Computed values

formula  system  method  remark  result
amorphous In-Ga oxide (In:Ga = 1:1)  O atom (bonded to 1 In and 2 Ga; 2.75 Å from the defect) at interstitial H (charge +1; as a hydroxyl; nearest metals Ga at 2.5 Å, In at 2.6 Å, Ga at 2.6 Å, Ga at 2.7 Å and In at 2.8 Å)  LAK on r²SCAN geometries  such values missed their lab check; a learned potential made the glass; includes a lasting rearrangement of the glass  NQCC C_Q for ¹⁷O 5.36 MHz
In-Ga-Zn oxide (amorphous, 10:1:1 metal atomic ratio)  O atom (bonded to 3 In and 1 Zn; 3.37 Å from the defect) at an O vacancy holding one H (charge +1; as H on metal; the missing O was bonded to 1 In, 1 Ga and 1 Zn; nearest metals Ga at 1.8 Å, Zn at 2.0 Å, In at 2.2 Å, In at 3.3 Å and In at 3.7 Å)  LAK on r²SCAN geometries  such values missed their lab check; a learned potential made the glass; the structure isn't a minimum in HSE06  NQCC C_Q for ¹⁷O 2.15 MHz
amorphous In-Ga oxide (In:Ga = 1:2)  O atom (of a hydroxyl; neighbours Ga at 1.90 Å (which has 4 O), Ga at 1.95 Å (5 O); H at 1.002 Å; 1.0 Å from the defect) at interstitial H (charge +1; as a hydroxyl; nearest metals Ga at 2.2 Å, Ga at 2.4 Å, Ga at 2.5 Å, In at 2.9 Å and Ga at 3.3 Å)  LAK on r²SCAN geometries  such values missed their lab check; a learned potential made the glass; the sign means little, as η is near 1  NQCC C_Q for ¹⁷O -4.94 MHz; quadrupolar asymmetry 1
amorphous In-Zn oxide (In:Zn = 1:3)  O atom (bonded to 1 In and 3 Zn; to 1 In and 2 Zn without the defect; 3.98 Å from the defect) at interstitial H (charge -1; as a hydroxyl; nearest metals Zn at 2.3 Å, Zn at 2.4 Å, Zn at 2.5 Å, Zn at 2.5 Å and Zn at 2.5 Å)  LAK on r²SCAN geometries  such values missed their lab check; a learned potential made the glass; it may ionize in a larger cell; metals trap two of the electrons, and in HSE06 such forms are almost never as stable as charge +1; the sign means little, as η is near 1  NQCC C_Q for ¹⁷O 1.97 MHz
non-crystalline Ga-Zn oxide of metal composition Ga:Zn = 5:1  O atom (bonded to 1 Ga and 2 Zn; 3.59 Å from the defect) at interstitial H (charge -1; as H on metal; nearest metals Ga at 1.5 Å, Zn at 2.2 Å, Ga at 2.7 Å, Ga at 3.0 Å and Ga at 3.3 Å)  HSE06 on r²SCAN geometries  such values missed their lab check; a learned potential made the glass; usually not the lowest form at this charge; includes a lasting rearrangement of the glass  NQCC C_Q for ¹⁷O 5.44 MHz
non-crystalline In-Zn oxide of metal composition In:Zn = 5:1  O atom (bonded to 4 In; 3.00 Å from the defect) at an O vacancy (charge +2; the missing O was bonded to 4 In; nearest metals In at 2.3 Å, In at 2.7 Å, In at 2.7 Å, In at 2.8 Å and In at 3.4 Å)  r²SCAN  such values missed their lab check; a learned potential made the glass  NQCC C_Q for ¹⁷O 1.85 MHz; quadrupolar asymmetry 0.50
non-crystalline In-Ga oxide of metal composition In:Ga = 3:1  O atom (bonded to 3 In and 1 Ga; 3.35 Å from the defect) at an O vacancy (charge +2; the missing O was bonded to 2 In and 1 Ga; nearest metals In at 2.3 Å, Ga at 2.3 Å, In at 2.4 Å, Ga at 3.2 Å and In at 3.4 Å)  LAK on r²SCAN geometries  such values missed their lab check; a learned potential made the glass; includes a lasting rearrangement of the glass  NQCC C_Q for ¹⁷O -2.80 MHz
Ga2O3 in the amorphous phase  O atom (bonded to 3 Ga; 2.66 Å from the defect) at an O vacancy with one H 2.1 Å away (charge -1; as H on metal; the missing O was bonded to 3 Ga; the metals nearest to the vacant site are Ga at 1.4 Å, Ga at 1.6 Å, Ga at 2.2 Å, Ga at 3.2 Å and Ga at 3.6 Å)  r²SCAN  such values missed their lab check; a learned potential made the glass; metals trap two of the electrons  NQCC C_Q for ¹⁷O 5.31 MHz; quadrupolar asymmetry 0.17
In-Ga-Zn oxide (amorphous, 4:1:1 metal atomic ratio)  O atom (bonded to 4 In; 3.71 Å from the defect) at interstitial H (charge -1; as H on metal; nearest metals In at 1.8 Å, In at 3.1 Å, In at 3.4 Å, In at 3.5 Å and In at 3.5 Å)  LAK on r²SCAN geometries  such values missed their lab check; a learned potential made the glass; usually not the lowest form at this charge  NQCC C_Q for ¹⁷O -3.14 MHz
In-Ga-Zn oxide (amorphous, 3:2:1 metal atomic ratio)  O atom (bonded to 4 In and 1 Zn at 2.20 to 2.40 Å), defect-free, melt-quenched sample 3  r²SCAN  such values missed their lab check; a learned potential made the glass  NQCC C_Q for ¹⁷O -1.73 MHz; quadrupolar asymmetry 0.28
In-Ga-Zn oxide (amorphous, 5:1:6 metal atomic ratio)  O atom (bonded to 2 In and 1 Zn; 3.39 Å from the defect) at interstitial H (charge -1; as a hydroxyl; nearest metals Zn at 2.3 Å, Zn at 2.6 Å, In at 2.7 Å, In at 2.9 Å and In at 2.9 Å)  r²SCAN  such values missed their lab check; a learned potential made the glass; it may ionize in a larger cell; metals trap two of the electrons, and in HSE06 such forms are almost never as stable as charge +1; includes a lasting rearrangement of the glass  NQCC C_Q for ¹⁷O 5.64 MHz; quadrupolar asymmetry 0.37
amorphous In-Ga-Zn oxide (In:Ga:Zn = 3:1:2)  O atom (bonded to 3 In and 1 Zn; 3.53 Å from the defect) at an O vacancy holding one H (charge +1; as H on metal; the missing O was bonded to 3 In and 1 Ga; nearest metals Ga at 1.9 Å, In at 2.2 Å, In at 2.3 Å, In at 2.7 Å and Zn at 3.0 Å)  r²SCAN  such values missed their lab check; a learned potential made the glass  NQCC C_Q for ¹⁷O -3.28 MHz; quadrupolar asymmetry 0.15
non-crystalline In-Ga oxide of metal composition In:Ga = 2:1  O atom (bonded to 2 In and 1 Ga at 1.86 to 2.06 Å), defect-free, melt-quenched sample 3  r²SCAN  such values missed their lab check; a learned potential made the glass  NQCC C_Q for ¹⁷O 4.87 MHz; quadrupolar asymmetry 0.15
non-crystalline In-Zn oxide of metal composition In:Zn = 1:1  O atom (bonded to 3 In and 1 Zn at 2.05 to 2.40 Å), defect-free, melt-quenched sample 5  r²SCAN  such values missed their lab check; a learned potential made the glass  NQCC C_Q for ¹⁷O 3.82 MHz; quadrupolar asymmetry 0.53
In-Ga-Zn oxide (amorphous, 3:1:1 metal atomic ratio)  O atom (bonded to 1 Ga and 2 Zn; 3.15 Å from the defect) at an O vacancy holding one H (charge +1; as H on metal; the missing O was bonded to 2 In and 2 Zn; nearest metals Zn at 1.9 Å, Zn at 1.9 Å, In at 2.1 Å, In at 2.5 Å and Zn at 3.7 Å)  HSE06 on r²SCAN geometries  such values missed their lab check; a learned potential made the glass  NQCC C_Q for ¹⁷O 5.41 MHz
amorphous InGaZnO4 quenched at 3 K/ps  O atom (bonded to 3 In and 1 Ga at 1.99 to 2.23 Å), defect-free, melt-quenched sample 6  r²SCAN  such values missed their lab check; a learned potential made the glass  NQCC C_Q for ¹⁷O 2.55 MHz; quadrupolar asymmetry 0.56
amorphous In-Ga-Zn oxide (In:Ga:Zn = 2:3:1)  O atom (bonded to 1 In and 2 Ga; 3.83 Å from the defect) at an O vacancy holding one H (charge +1; as H on metal; the missing O was bonded to 2 In and 2 Ga; nearest metals Ga at 1.9 Å, Ga at 2.2 Å, In at 2.4 Å, In at 2.4 Å and Zn at 3.5 Å)  LAK on r²SCAN geometries  such values missed their lab check; a learned potential made the glass  NQCC C_Q for ¹⁷O 5.49 MHz
non-crystalline Ga-Zn oxide of metal composition Ga:Zn = 1:2  O atom (bonded to 1 Ga and 2 Zn; 3.61 Å from the defect) at an O vacancy holding two H (charge +2; as one H on metal and a hydroxyl; the missing O was bonded to 4 Zn; nearest metals Zn at 1.8 Å, Zn at 1.9 Å, Zn at 2.1 Å, Zn at 2.4 Å and Zn at 3.4 Å)  r²SCAN  such values missed their lab check; a learned potential made the glass  NQCC C_Q for ¹⁷O 4.60 MHz; quadrupolar asymmetry 0.60
amorphous In-Zn oxide (In:Zn = 1:5)  O atom (bonded to 4 Zn; 2.61 Å from the defect) at an O vacancy with one H 2.3 Å away (charge -1; as H on metal; the missing O was bonded to 1 In and 4 Zn; the metals nearest to the vacant site are Zn at 1.5 Å, Zn at 1.7 Å, Zn at 2.0 Å, Zn at 2.4 Å and In at 2.4 Å)  r²SCAN  such values missed their lab check; a learned potential made the glass; it may ionize in a larger cell; metals trap two of the electrons, and in HSE06 such forms are almost never as stable as charge +1  NQCC C_Q for ¹⁷O -2.87 MHz; quadrupolar asymmetry 0.27
non-crystalline In-Zn oxide of metal composition In:Zn = 2:1  O atom (bonded to 1 In and 3 Zn at 1.97 to 2.22 Å), defect-free, melt-quenched sample 4  r²SCAN  such values missed their lab check; a learned potential made the glass; the sign means little, as η is near 1  NQCC C_Q for ¹⁷O -1.87 MHz; quadrupolar asymmetry 1
In-Ga-Zn oxide (amorphous, 1:4:1 metal atomic ratio)  O atom (bonded to 3 Ga and 1 Zn at 1.88 to 2.15 Å), defect-free, melt-quenched sample 8  r²SCAN  such values missed their lab check; a learned potential made the glass  NQCC C_Q for ¹⁷O -3.83 MHz; quadrupolar asymmetry 0.46
non-crystalline Ga-Zn oxide of metal composition Ga:Zn = 1:1  O atom (bonded to 2 Ga and 1 Zn at 1.83 to 1.91 Å), defect-free, melt-quenched sample 8  r²SCAN  such values missed their lab check; a learned potential made the glass  NQCC C_Q for ¹⁷O 4.37 MHz; quadrupolar asymmetry 0.46
In-Ga-Zn oxide (amorphous, 1:3:6 metal atomic ratio)  O atom (bonded to 1 In and 2 Ga; 3.00 Å from the defect) at an O vacancy with one H 2.9 Å away (charge -1; as H on metal; the missing O was bonded to 1 Ga and 2 Zn; the metals nearest to the vacant site are Ga at 1.5 Å, Zn at 1.7 Å, Zn at 1.8 Å, Zn at 2.7 Å and Ga at 3.3 Å)  HSE06 on r²SCAN geometries  such values missed their lab check; a learned potential made the glass; metals trap two of the electrons, and in HSE06 such forms are almost never as stable as charge +1  NQCC C_Q for ¹⁷O 5.22 MHz
In-Ga-Zn oxide (amorphous, 1:2:1 metal atomic ratio)  O atom (bonded to 2 Ga and 1 Zn; 2.48 Å from the defect) at an O vacancy holding two H (charge 0; as two H on metals; the missing O was bonded to 2 In, 1 Ga and 1 Zn; nearest metals Zn at 2.1 Å, In at 2.2 Å, Ga at 2.3 Å, In at 2.4 Å and In at 3.3 Å)  r²SCAN  such values missed their lab check; a learned potential made the glass  NQCC C_Q for ¹⁷O 4.14 MHz; quadrupolar asymmetry 0.85
non-crystalline In-Ga oxide of metal composition In:Ga = 1:5  O atom (bonded to 1 In and 2 Ga at 1.82 to 2.23 Å), defect-free, melt-quenched sample 3  HSE06 on r²SCAN geometries  such values missed their lab check; a learned potential made the glass  NQCC C_Q for ¹⁷O -3.75 MHz
In-Ga-Zn oxide (amorphous, 2:1:3 metal atomic ratio)  O atom (bonded to 1 Ga and 3 Zn; to 4 Zn without the defect; 1.74 Å from the defect) at an O vacancy (charge +2; the missing O was bonded to 2 Ga and 1 Zn; nearest metals Ga at 1.4 Å, Zn at 2.2 Å, Ga at 2.5 Å, Zn at 2.7 Å and Zn at 2.8 Å)  HSE06 on r²SCAN geometries  such values missed their lab check; a learned potential made the glass; includes a lasting rearrangement of the glass  NQCC C_Q for ¹⁷O 5.04 MHz
In-Ga-Zn oxide (amorphous, 2:1:2 metal atomic ratio)  O atom (bonded to 2 In, 1 Ga and 1 Zn; 3.35 Å from the defect) at interstitial H (charge -1; as a hydroxyl; nearest metals In at 2.7 Å, Zn at 2.7 Å, Zn at 2.7 Å, Ga at 2.9 Å and Zn at 3.0 Å)  LAK on r²SCAN geometries  such values missed their lab check; a learned potential made the glass; metals trap two of the electrons, and in HSE06 such forms are almost never as stable as charge +1; includes a lasting rearrangement of the glass  NQCC C_Q for ¹⁷O -2.89 MHz
non-crystalline Ga-Zn oxide of metal composition Ga:Zn = 1:5  O atom (neighbours Zn at 1.95 Å (which has 4 O), Zn at 1.97 Å (4 O), Zn at 2.01 Å (4 O), Ga at 2.05 Å (3 O); 2.4 Å from the defect) at an O vacancy holding one H (charge -1; as H on metal; the missing O was bonded to 2 Ga and 1 Zn; nearest metals Ga at 1.4 Å, Ga at 1.6 Å, Zn at 1.7 Å, Zn at 3.2 Å and Zn at 3.3 Å)  LAK on r²SCAN geometries  such values missed their lab check; a learned potential made the glass; it may ionize in a larger cell; metals trap two of the electrons, and in HSE06 such forms are almost never as stable as charge +1  NQCC C_Q for ¹⁷O -2.44 MHz; quadrupolar asymmetry 0.41
In-Ga-Zn oxide (amorphous, 1:3:2 metal atomic ratio)  O atom (bonded to 2 Ga and 1 Zn; 2.86 Å from the defect) at an O vacancy (charge 0; the missing O was bonded to 2 Ga and 1 Zn; nearest metals Ga at 1.5 Å, Ga at 1.6 Å, Zn at 1.9 Å, Ga at 3.5 Å and Zn at 3.5 Å)  HSE06 on r²SCAN geometries  such values missed their lab check; a learned potential made the glass  NQCC C_Q for ¹⁷O 3.98 MHz
non-crystalline Ga-Zn oxide of metal composition Ga:Zn = 2:1  O atom (bonded to 2 Ga and 1 Zn at 1.83 to 1.97 Å) (the higher in coupling of 2 such), defect-free, melt-quenched sample 4  r²SCAN  such values missed their lab check; a learned potential made the glass  NQCC C_Q for ¹⁷O 5.83 MHz; quadrupolar asymmetry 0.83